At the r²SCAN level, orthorhombic AlBiAg2S4 in #31 shows a maximum polar-mode LO frequency ω_LO of 482 cm⁻¹. At the r²SCAN level, Ti2P in P-62m shows a ρ(300 K) of 150.0 μΩ·cm.